Calculated properties

LaYCo4Au4As4 (Pm) was studied in PW91, where its near-Fermi-level density of states (DOS, window half-width ≈ 0.4 eV) equals 0.756 states/eV per atom, its near-E_F spin polarization equals -24.11 % and its maximum atom-resolved spin moment equals 0.687 Bohr magnetons.

orthorhombic Mo2 Re1 S8 W1 (Pmm2) (uniaxial strain ε = +1.5% along [001]) was studied in PBE+D3(BJ) (remark: doubtful: the average over energy may be far from the value at the Fermi level itself, and can even change the other way), where its near-Fermi-level density of states (DOS, window half-width ≈ 0.4 eV) equals 0.233 states/eV per atom.

orthorhombic Hf1 O8 Ta1 Zr2 (C222) was studied in DFT-r2SCAN (remark: doubtful), where its near-Fermi-level density of states (DOS, window half-width ≈ 0.4 eV) equals 0.286 states/eV per atom.

orthorhombic PdSi (palladium monosilicide) (Pnma) (at the lattice parameters of NiSi) was studied in DFT-PBE, where its near-Fermi-level density of states (DOS, window half-width ≈ 0.4 eV) equals 0.213 states/eV per atom.

Within DFT (LDA), trigonal Pt3 S1 Se7 Ti1 (P3m1) is found to have a near-Fermi-level density of states (DOS, window half-width ≈ 0.4 eV) of 0.315 states/eV per atom and a maximum atom-resolved spin moment of 0.000 Bohr magnetons.

Within DFT-PBE, TaWS4 (Cm) (+3.6% uniaxial strain along [100]) (remark: doubtful: the average over energy may be far from the value at the Fermi level itself, and can even change the other way) is found to have a near-Fermi-level density of states (DOS, window half-width ≈ 0.4 eV) of 0.316 states/eV per atom.

orthorhombic Mo2 Se8 Ta1 W1 (Pmm2) (biaxially strained by +2.25% in the (010) plane, cell otherwise fixed) was studied in vdW-DF-cx, where its near-Fermi-level density of states (DOS, window half-width ≈ 0.4 eV) equals 0.239 states/eV per atom.

trigonal Mo1 Re1 S8 Sn2 (P3m1) (-1.5% (0001) biaxial strain) was studied in DFT (LDA), where its near-Fermi-level density of states (DOS, window half-width ≈ 0.4 eV) equals 0.284 states/eV per atom.

LiMn3Fe2O8 (R3m) (at 3 GPa) was studied in DFT-PBEsol, where its near-Fermi-level density of states (DOS, window half-width ≈ 0.4 eV) equals 0.516 states/eV per atom, its near-E_F spin polarization equals -95.16 % and its maximum atom-resolved spin moment equals 3.395 Bohr magnetons.

Within DFT-PBEsol, trigonal O4 S1 Se1 Zn6 (P-3m1) is found to have a near-Fermi-level density of states (DOS, window half-width ≈ 0.4 eV) of 0.098 states/eV per atom.

Within DFT (LDA), trigonal Mo1 Nb1 Se8 W2 (P3m1) is found to have a near-Fermi-level density of states (DOS, window half-width ≈ 0.4 eV) of 0.218 states/eV per atom.

Within MS2, tetragonal Fe3 Mo1 O12 Sr4 (P4/mmm) is found to have a near-Fermi-level density of states (DOS, window half-width ≈ 0.4 eV) of 0.235 states/eV per atom, a near-E_F spin polarization of -75.07 % and a maximum atom-resolved spin moment of 1.375 Bohr magnetons.

orthorhombic Mo1 Nb3 Se8 (Pmm2) (-1.5% (010) biaxial strain) was studied in DFT-r2SCAN (remark: doubtful: the k-mesh, or the interpolation on it, may be too coarse), where its near-Fermi-level density of states (DOS, window half-width ≈ 0.4 eV) equals 0.595 states/eV per atom.

Within DFT-PBE, hexagonal Mo1 Ru6 Si6 (P6/mmm) (remark: doubtful: the average over energy may be far from the value at the Fermi level itself, and can even change the other way) is found to have a near-Fermi-level density of states (DOS, window half-width ≈ 0.4 eV) of 0.697 states/eV per atom.

hexagonal C2 Ta3 V1 (P63/mmc) was studied in DFT-PBE, where its near-Fermi-level density of states (DOS, window half-width ≈ 0.4 eV) equals 0.695 states/eV per atom, its near-E_F spin polarization equals -0.98 % and its maximum atom-resolved spin moment equals 0.904 Bohr magnetons.

monoclinic ordered Sn0.125Si0.875 (P21/m) (uniaxial strain ε = -1.6% along [001]) was studied in GFN1-xTB (tight binding), where its near-Fermi-level density of states (DOS, window half-width ≈ 0.4 eV) equals 0.123 states/eV per atom, its total energy per atom referenced to zero strain equals 2.109 meV atom⁻¹ and its tension-positive uniaxial stress equals -1.930 GPa.

tetragonal Mo1 O7 Sr3 Ti1 (I4mm) (+2% (100) biaxial strain) was studied in DFT-PBEsol, where its near-Fermi-level density of states (DOS, window half-width ≈ 0.4 eV) equals 0.230 states/eV per atom.

TiMo3Se3Te5 (P3m1) (+3% biaxial strain in the (0001) plane) was studied in optB88-vdW, where its near-Fermi-level density of states (DOS, window half-width ≈ 0.4 eV) equals 0.270 states/eV per atom.

Within PW91+U, cubic CuRh2O4 (external pressure of 6 GPa) (remark: doubtful: the average over energy may be far from the value at the Fermi level itself, and can even change the other way) is found to have a near-Fermi-level density of states (DOS, window half-width ≈ 0.4 eV) of 0.630 states/eV per atom and a near-E_F spin polarization of -29.63 %.

ZrTi2SnTe8 (C2/m) (-0.75% uniaxial strain along [010]) was studied in DFT (LDA), where its near-Fermi-level density of states (DOS, window half-width ≈ 0.4 eV) equals 0.517 states/eV per atom.

hexagonal S8 Ta1 W3 (P-6m2) was studied in DFT-r2SCAN, where its near-Fermi-level density of states (DOS, window half-width ≈ 0.4 eV) equals 0.171 states/eV per atom.

Sb2AlP3 (Cc) (on the lattice of In2AlP3) was studied in r2SCAN+rVV10, where its near-Fermi-level density of states (DOS, window half-width ≈ 0.4 eV) equals 0.324 states/eV per atom.

Within DFT-PBE, Ta2NbMoCo8 (P3m1) (+1.6% uniaxial strain along [0001]) is found to have a near-Fermi-level density of states (DOS, window half-width ≈ 0.4 eV) of 1.503 states/eV per atom, a near-E_F spin polarization of -12.33 %, a maximum atom-resolved spin moment of 1.104 Bohr magnetons, a total energy per atom referenced to zero strain of 3.004 meV atom⁻¹ and a tension-positive uniaxial stress of 4.672 GPa.

orthorhombic ordered Hf0.25Zr0.25Ti0.5Si2 (Amm2) (+1% (001) biaxial strain) was studied in DFT-PBE, where its near-Fermi-level density of states (DOS, window half-width ≈ 0.4 eV) equals 0.284 states/eV per atom.